First-principles data

| Crystal | System | Method | Remark | Result |
|---|---|---|---|---|
| reaction of adsorbed ZrCl₄ with adsorbed AlI₂ to adsorbed AlClI₂ and adsorbed ZrCl₃ on Al-terminated D0₂₃-ZrAl₃(110) | - | optB88-vdW//rev-vdW-DF2 | the same calculation in rev-vdW-DF2 missed its lab check; close to its periodic image, so may depend on the cell's size | ΔE‡ from the separately adsorbed reactants 1.10 eV |
| perovskite polymorph of BiScO₃ | sp. gr. R3c, zero applied stress, pseudo-cubic basis with c ≥ b ≥ a | GGA-PBEsol | the same calculation in r2SCAN+rVV10 missed its lab check; the cell is polar, so this may be a frozen ferroelectric's response | relative weight of the soft mode in the phonon part of the permittivity (E ∥ a) 0.26; fractional soft-mode contribution to ε_ion along b 0.26 |
| MgZnO2 (Pmc21) with Al on 12.5% of the Mg sites (2.6×10²¹ cm⁻³) | ordered alloy, periodic array of neutral dopants, at the undoped r2SCAN lattice, no spin-orbit coupling | r²SCAN | not checked against measurements | band velocity at the Fermi surface normalized to the undoped band's (corrected for the dopant array's band folding) 1; unfolded spectral weight at the Fermi wave vector kF 98 %; Al-projected weight of the band at EF 1.6 %; pre-doping band weight on the replaced atom at EF 1.0 % |
| amorphous Al2O3 on amorphous InGaZnO4 | Al atom (bonded to 1 F at 1.76 Å and 4 O at 1.78 to 2.03 Å; bonded to the added F; 0.7 Å into the amorphous Al2O3 from the interface) at an O vacancy with added H and F (charge +2; 0.6 Å into the amorphous InGaZnO4 from the interface) in a stack | PBEsol ΔSCF on HSE06 geometries | atoms' shifts narrowly missed their lab check; one small model of the interface; includes a wider rearrangement of the stack; an unsure alignment; the frozen core made Al's shifts 12% off in test molecules | EB(Al 2p, with defect) − EB(Al 2p, same atom without defect) 0.97 eV; initial-state component of the Al 2p CLS vs. the same atom in the defect-free cell 0.92 eV; final-state contribution to the Al 2p core-level shift relative to the same atom without the defect 0.05 eV |